Calculations on substitutional C on the O site neighboring substitutional Ta on the Zr site (C_O–Ta_Zr) in baddeleyite (zirconia) (charge -1, on the O site with 4 Zr at 2.15 to 2.27 Å, atom: Ta with 1 C at 1.98 Å and 6 O at 2.01 to 2.27 Å, part of the defect) with r²SCAN ΔSCF (remark: such values missed their lab check, which had only other elements; the frozen core may make Ta's shifts 10 to 20% too large) yield a core-level Ta 4f binding-energy shift (relative to Ta on Zr's site at charge +1) of -1.90 eV, an initial-state part of the Ta 4f shift (relative to Ta on Zr's site at charge +1) of -1.55 eV and a final-state (screening) part of the Ta 4f shift (relative to Ta on Zr's site at charge +1) of -0.35 eV.